Calculated properties

Calculations on an O atom (bonded to 2 In and 1 Ga; 3.67 Å from the defect) at interstitial H (charge -1; as a hydroxyl; nearest metals Ga at 2.6 Å, Ga at 2.7 Å, In at 2.9 Å, Ga at 3.0 Å and Ga at 3.4 Å) in amorphous InGaZnO4 with DFT-r2SCAN (remark: such values missed their lab check; a learned potential made the glass; metals trap two of the electrons, and in HSE06 such forms are almost never as stable as charge +1; includes a lasting rearrangement of the glass) yield a nuclear quadrupole coupling constant C_Q of ¹⁷O of 5.09 MHz and an electric-field-gradient (EFG) asymmetry η of 0.10.

Calculations on an O atom (bonded to 3 Ga; 1.81 Å from the defect) at interstitial H (charge -1; as a hydroxyl; nearest metals Ga at 2.4 Å, Ga at 2.5 Å, Ga at 2.5 Å, Ga at 2.7 Å and Ga at 2.8 Å) in amorphous In-Ga oxide (In:Ga = 1:5) with HSE06 on r2SCAN geometries (remark: such values missed their lab check; a learned potential made the glass; metals trap two of the electrons, and in HSE06 such forms are almost never as stable as charge +1) yield a nuclear quadrupole coupling constant C_Q of ¹⁷O of -2.79 MHz.

With DFT-r2SCAN, we obtain for an O atom (bonded to 1 In, 1 Ga and 1 Zn; 3.21 Å from the defect) at an O vacancy (charge 0; the missing O was bonded to 1 In, 1 Ga and 1 Zn; nearest metals Ga at 1.6 Å, In at 1.6 Å, Zn at 2.0 Å, In at 3.3 Å and Zn at 3.4 Å) in amorphous In-Ga-Zn oxide (In:Ga:Zn = 2:1:2) (remark: such values missed their lab check; a learned potential made the glass) a nuclear quadrupole coupling constant C_Q of ¹⁷O of 4.42 MHz and an electric-field-gradient (EFG) asymmetry η of 0.10.

Calculations on an O atom (bonded to 2 Ga and 1 Zn; 3.58 Å from the defect) at interstitial H (charge +1; as a hydroxyl; nearest metals Ga at 2.3 Å, Zn at 2.6 Å, Zn at 2.6 Å, Ga at 3.0 Å and Zn at 3.3 Å) in amorphous Ga-Zn-O with Ga:Zn = 2:1 with DFT-r2SCAN (remark: such values missed their lab check; a learned potential made the glass) yield a nuclear quadrupole coupling constant C_Q of ¹⁷O of 4.12 MHz and an electric-field-gradient (EFG) asymmetry η of 0.44.